Computed values

Formula & Symmetry & Case & Method & Remark & Result & observed \\
\hline
ordered Mg$_{0.8}$Zn$_{0.2}$O & I4/mmm & at 6 gigapascals & rigid-ion Morse (force field) & - & average volume per atom 9.1 Å^3/atom & - \\
Al$_2$SnSe & I$\bar{4}$2d & - & mTASK & - & CBM effective mass 0.35 m₀ & - \\
YB$_2$ & I4/mmm & - & HSE06 & - & softest optical mode frequency at q = 0 (negative if unstable) 155.0 1/cm & - \\
Ga2Se2Te & I41md & +4.5% biaxial strain in the (100) plane, other dimensions held & HSE06 & - & computed direct gap E$_g$,dir 2.176 eV & - \\
Ti$_6$InSn & P$\bar{6}$m2 & lattice parameters set to Ti$_6$InGe values & MS2 & - & computed band gap 0.00 eV & - \\
Sr$_2$SnI$_6$ & C2/m & -1.5% (001) biaxial strain & r²SCAN+D3(BJ) & - & average volume per atom 43.8 Å^3/atom & - \\
PbS2 & Pnnm & - & vdW-DF2 & without LO-TO splitting & maximum zone-center phonon frequency (no LO-TO splitting) 423 1/cm & - \\
AgPdSn & Amm2 & - & PBEsol & - & average volume per atom 18.0 Å^3/atom & - \\
Mg$_5$Zr$_3$ & I4/mmm & - & AM05 & doubtful: it includes the strain energy of another functional's geometry & enthalpy of formation 0.10 eV/atom & - \\
Ca$_3$Se$_2$Te & P$\bar{3}$m1 & - & r2SCAN & - & enthalpy of formation -2.17 eV/atom & - \\
MgScPdCu & F-43m & - & MACE-MPA-0 (machine-learned potential) & - & enthalpy of formation -0.52 eV/atom & - \\
ZrNbV$_4$ & F$\bar{4}$3m & lattice parameters set to TaNbV$_4$ values & r2SCAN & - & computed band gap 0.00 eV & - \\
pyrite-type ZnO$_2$ & - & - & WC & doubtful: it includes the strain energy of another functional's geometry & enthalpy of formation -0.79 eV/atom & formation enthalpy = -300 kJ/mol \\
Sc$_2$Pd$_2$HgAu & Amm2 & - & HSE12s & - & average volume per atom 18.1 Å^3/atom & - \\
BeS & P$\bar{3}$m1 & -3% (0001) biaxial strain & HSE06+D3 & - & computed band gap 4.48 eV & unstrained BeS (F-43m): band gap = 5.5 eV \\
Sc$_2$AgGa & P4/mmm & - & SG4 & - & softest optical mode frequency at q = 0 (negative if unstable) 14.89 1/cm & - \\